DFT results

We ran PBEsol on hexagonal CaAgAs (P6₃/mmc, #194) (uniaxially strained by +2% along [112̄0]) and found that its theoretical bandgap energy is 0.00 eV. When orthorhombic RuNb₂WC₄ (Pmm2, #25) is calculated with PBEsol, the mean density of states in a window of roughly ±0.2 eV centred on EF is 0.414 states/eV per atom.